Y4N2S3 (C2/m) by r2SCAN -> vibrational free energy at 50 K 48 meV/atom, vibrational free energy at 100 K 46 meV/atom, vibrational free energy at 200 K 33 meV/atom, vibrational free energy at 298 K 11 meV/atom, vibrational free energy at 600 K -96 meV/atom, vibrational free energy at 1000 K -296 meV/atom
C14 Laves phase SmRu2 by r2SCAN -> vibrational free energy at 50 K 23 meV/atom, vibrational free energy at 100 K 17 meV/atom, vibrational free energy at 200 K -7 meV/atom, vibrational free energy at 298 K -43 meV/atom, vibrational free energy at 600 K -197 meV/atom, vibrational free energy at 1000 K -461 meV/atom
CaIn2TiO6 (R3) by r2SCAN -> vibrational free energy at 50 K 63 meV/atom, vibrational free energy at 100 K 61 meV/atom, vibrational free energy at 200 K 53 meV/atom, vibrational free energy at 298 K 36 meV/atom, vibrational free energy at 600 K -51 meV/atom, vibrational free energy at 1000 K -223 meV/atom
thallium tetrafluoroaluminate (C2/c) by r2SCAN -> vibrational free energy at 50 K 53 meV/atom, vibrational free energy at 100 K 50 meV/atom, vibrational free energy at 200 K 34 meV/atom, vibrational free energy at 298 K 10 meV/atom, vibrational free energy at 600 K -102 meV/atom, vibrational free energy at 1000 K -307 meV/atom
MgCoCr4O8 (I-4m2) by r2SCAN+U -> vibrational free energy at 50 K 77 meV/atom, vibrational free energy at 100 K 76 meV/atom, vibrational free energy at 200 K 71 meV/atom, vibrational free energy at 298 K 60 meV/atom, vibrational free energy at 600 K -9 meV/atom, vibrational free energy at 1000 K -155 meV/atom
copper aluminum ditelluride (Pm) by r2SCAN+rVV10 -> vibrational free energy at 50 K 25 meV/atom, vibrational free energy at 100 K 17 meV/atom, vibrational free energy at 200 K -10 meV/atom, vibrational free energy at 298 K -49 meV/atom, vibrational free energy at 600 K -209 meV/atom, vibrational free energy at 1000 K -482 meV/atom
SrMg14NiO16 (P4/mmm) by r2SCAN+U -> vibrational free energy at 50 K 68 meV/atom, vibrational free energy at 100 K 67 meV/atom, vibrational free energy at 200 K 61 meV/atom, vibrational free energy at 298 K 48 meV/atom, vibrational free energy at 600 K -28 meV/atom, vibrational free energy at 1000 K -184 meV/atom
Ca2ZnO3 (Cmc21) by r2SCAN -> vibrational free energy at 50 K 56 meV/atom, vibrational free energy at 100 K 54 meV/atom, vibrational free energy at 200 K 44 meV/atom, vibrational free energy at 298 K 26 meV/atom, vibrational free energy at 600 K -67 meV/atom, vibrational free energy at 1000 K -249 meV/atom
Cr3SnN (P-4m2) by r2SCAN -> vibrational free energy at 50 K 43 meV/atom, vibrational free energy at 100 K 41 meV/atom, vibrational free energy at 200 K 25 meV/atom, vibrational free energy at 298 K 1 meV/atom, vibrational free energy at 600 K -116 meV/atom, vibrational free energy at 1000 K -328 meV/atom
titanium trialuminide (I4/mmm) by r2SCAN -> vibrational free energy at 50 K 50 meV/atom, vibrational free energy at 100 K 49 meV/atom, vibrational free energy at 200 K 40 meV/atom, vibrational free energy at 298 K 22 meV/atom, vibrational free energy at 600 K -72 meV/atom, vibrational free energy at 1000 K -255 meV/atom
SrLaS2F (P4/nmm) by r2SCAN -> vibrational free energy at 50 K 32 meV/atom, vibrational free energy at 100 K 28 meV/atom, vibrational free energy at 200 K 9 meV/atom, vibrational free energy at 298 K -21 meV/atom, vibrational free energy at 600 K -155 meV/atom, vibrational free energy at 1000 K -391 meV/atom
ZnCl2 (P42/nmc) by r2SCAN+rVV10 -> vibrational free energy at 50 K 31 meV/atom, vibrational free energy at 100 K 26 meV/atom, vibrational free energy at 200 K 5 meV/atom, vibrational free energy at 298 K -27 meV/atom, vibrational free energy at 600 K -167 meV/atom, vibrational free energy at 1000 K -411 meV/atom
CaCuO2 (Cmmm) by r2SCAN -> vibrational free energy at 50 K 55 meV/atom, vibrational free energy at 100 K 54 meV/atom, vibrational free energy at 200 K 44 meV/atom, vibrational free energy at 298 K 26 meV/atom, vibrational free energy at 600 K -69 meV/atom, vibrational free energy at 1000 K -251 meV/atom
Cd2SnSiAs4 (I-4) by r2SCAN+rVV10 -> vibrational free energy at 50 K 30 meV/atom, vibrational free energy at 100 K 25 meV/atom, vibrational free energy at 200 K 3 meV/atom, vibrational free energy at 298 K -29 meV/atom, vibrational free energy at 600 K -172 meV/atom, vibrational free energy at 1000 K -420 meV/atom
Sm4Ge3S12 (R3c) by r2SCAN -> vibrational free energy at 50 K 38 meV/atom, vibrational free energy at 100 K 34 meV/atom, vibrational free energy at 200 K 16 meV/atom, vibrational free energy at 298 K -11 meV/atom, vibrational free energy at 600 K -137 meV/atom, vibrational free energy at 1000 K -363 meV/atom
Ba3Ir2H12 (P-3m1) by r2SCAN -> vibrational free energy at 50 K 150 meV/atom, vibrational free energy at 100 K 148 meV/atom, vibrational free energy at 200 K 137 meV/atom, vibrational free energy at 298 K 122 meV/atom, vibrational free energy at 600 K 52 meV/atom, vibrational free energy at 1000 K -82 meV/atom